At the DFT (LDA) level, MoTa₅N₆ (space group #174) (remark: doubtful) shows a density of states within about 0.4 eV of the Fermi energy of 0.308 states/eV per atom.
According to rSCAN, ScAg5Si (space group P4/mmm) (remark: doubtful: it includes the strain energy of another functional's geometry) has a formation enthalpy of 0.1 eV atom⁻¹.
At the PET-MAD-S 1.6 (machine-learned potential) level, ordered CdSiP₀.₅Sb₀.₅As (space group #5) (-1% uniaxial strain along [010]) (remark: without LO-TO splitting) shows a top zone-centre optical mode of 441 cm^-1.
According to DFT-PBEsol, CrMgBa₂O₆ (space group #139) (on the lattice of Sr2MgCrO6) has a lowest zone-center optical phonon frequency (negative if imaginary) of 141.7 cm^-1.
According to RPA@r²SCAN, WV₂ (space group #12) (remark: doubtful: it includes the strain energy of another functional's geometry) has a formation enthalpy of 0.0 eV atom⁻¹.
At the hybrid DFT (HSE06) level, FePdOTe (space group #129) (at 3 GPa) shows a magnetization M of 1.1 μB per atom.
At the hybrid DFT (HSE06) level, ordered Ga₀.₈Al₀.₂P₀.₆As₀.₄ (space group #44) (remark: doubtful: it includes the strain energy of another functional's geometry) shows a formation enthalpy of -0.5 eV atom⁻¹.
At the r²SCAN+D3(BJ) level, BiSBr (space group #186) shows a crystal density of 5.944 g/cm^3, a mean nearest-neighbour distance of 2.832 Å, an a of 4.055 Å, a unit-cell parameter c of 12.59 Å and an average of the 3 shortest interatomic distances from the S site of 2.725 Å. Experimentally, BiSBr (Pnma) has a density of 6.83 g/cm³ (298 K, X-ray).
At the PBEsol+DMFT level, Ru₂LuGeSi (space group #42) shows a maximum long-time d-shell magnetic moment in the paramagnetic phase of 0.087 Bohr magnetons, a maximum instantaneous local moment of a d shell of 1.431 Bohr magnetons and a quasiparticle mass enhancement factor m*/m_b of 1.087.
According to DFT (r2SCAN), Li3BaSr2P3 (space group R32) has a computed E_g of 1.3 eV.
At the DFT-PBEsol level, Au₂MgSe₄ (space group #88) shows a formation enthalpy of -0.4 eV atom⁻¹.
According to PET-OMat-S (machine-learned potential), ordered In₀.₅Ga₀.₅SbP₂ (space group #38) has a highest phonon frequency at q = 0 for the cell used in the calculation of 278.5 cm^-1.
According to PET-MAD-S 1.6 (machine-learned potential), ordered Sc₀.₂In₀.₈N (space group #87) has a volume per atom of 12 Å^3/atom.
According to hybrid DFT (HSE06), Pt₂Si₂S₃O₃ (space group #8) has a CBM effective mass of 0.76 mₑ.
At the N12 level, Rh₅Ta (space group #189) shows a formation enthalpy of -0.3 eV atom⁻¹.
At the DFT (r2SCAN) level, ordered AlP₀.₂Sb₀.₈ (space group #82) (-1.2% biaxial strain in the (001) plane) shows an ε_zz (z normal to the (001) plane) of 1.126 %.
According to DFT (r2SCAN), W3Ru (space group Immm) has a density of states within about 0.2 eV of the Fermi energy of 0.764 states/eV per atom, an average Fermi velocity of 4.398 10⁵ m/s, a polarization-averaged intraband plasma energy of 5.979 eV and a ρ × λ (directional average) of 7.787 10⁻¹⁶ Ω m².
According to vdW-DF2, HfCs₂Cl₄Br₂ (space group #12) has a formation enthalpy of -2.2 eV atom⁻¹.
According to DFT (LDA), CrAl (space group Pm-3m) (remark: not the ground state) has a density of states within about 0.2 eV of the Fermi energy of 0.759 states/eV per atom, an average Fermi velocity of 3.135 10⁵ m/s, a spin polarization near the Fermi level of -4.05 % and a maximum local spin moment of 2.399 Bohr magnetons.
According to DFT-PBEsol, Ag₂Cs₃Cl₂Br₃ (space group #139) (-1% uniaxial strain along [110]) has a volume per atom of 35 Å^3/atom.
According to hybrid DFT (HSE06), InCuPtSc (space group #216) (on the lattice of ScPtPdIn) has a computed E_g of 0.0 eV.
At the DFT-PBEsol level, ZnRu₂W (space group #225) (at 5 GPa) shows a density of states within about 0.2 eV of the Fermi energy of 0.154 states/eV per atom and an average Fermi velocity of 5.311 10⁵ m/s.
According to hybrid DFT (HSE06), ZnLaYAl (space group F-43m) has a density of states within about 0.2 eV of the Fermi energy of 0.515 states/eV per atom, an average Fermi velocity of 4.390 10⁵ m/s, a Hill shear modulus of 38.90 GPa, a Hill-averaged Young's modulus of 94.89 GPa, an elastic stiffness constant C11 of 87.42 GPa and an elastic stiffness constant C12 of 40.88 GPa.
According to OFR2, GaTiB (space group #187) has a computed E_g of 0.0 eV.
According to HSE12s, AlCrH₆ (space group #148) has a Debye characteristic temperature from elastic data of 674.9 K.
According to DFT-PBEsol, CrTi₅Se₆ (space group #162) has a density of states within about 0.4 eV of the Fermi energy of 0.783 states/eV per atom, a spin polarization near the Fermi level of 15.66 %, a Hill shear modulus of 71.79 GPa, a Hill-averaged Young's modulus of 172.5 GPa, a highest phonon frequency at q = 0 for the cell used in the calculation of 299.6 cm^-1 and a maximum local spin moment of 2.660 Bohr magnetons.
According to MACE-MPA-0 (machine-learned potential), SrMg3S4 (space group Cmmm) has a lowest zone-center optical phonon frequency (negative if imaginary) of 65.76 cm^-1.
According to SCAN, Au₄Nb (space group #87) has a density of states within about 0.2 eV of the Fermi energy of 0.798 states/eV per atom.
According to DFT (LDA), ordered SrAgP₀.₅As₀.₅ (space group #38) has a computed E_g of 0.0 eV.
At the SCAN+rVV10 level, Cu₃Ag₂Ir (space group #10) shows a density of states within about 0.2 eV of the Fermi energy of 0.557 states/eV per atom.
According to MEAM (force field), VNi (space group P21/m) (+1.6% uniaxial strain along [010]) has an E(ε) − E(0) of 2.716 meV atom⁻¹ and an applied uniaxial stress (σ > 0 for tension) of 4.359 GPa.
At the PET-MAD-S 1.6 (machine-learned potential) level, ordered Mg₀.₆Cd₀.₄Se (space group #119) (on the lattice of Mg3Hg2Se5) shows a lowest zone-center optical phonon frequency (negative if imaginary) of 41.13 cm^-1.